Task: estimate the r²SCAN with a full core hole result for the mean spectrum of 8 random O atoms in a-InGaZnO4 at a low density of 5.53 g/cm³ (melt-quench model no. 6, without defects, 1 eV smearing, energy calibration from the experimental ZnO peak position) (remark: such values missed their lab check; a learned potential made the glass).
Answer: oxygen K-edge XAS onset (0.25 Mb cross-section threshold) 532.15 eV, O K-edge XAS centroid (528–548 eV) 538.64 eV and photon energy hν of the single maximum in the O K-edge photoabsorption cross-section 535.3 eV